Calculated properties

We ran PBEsol on HfTiRuPtSb2 in Cc (+1.6% uniaxial strain along [010]) and found that its V/N is 20.0 Å3/atom.
When trigonal NiCu3Ag2 in No. 164 is calculated with EAM (force field), the V/N is 13.9 Å3/atom.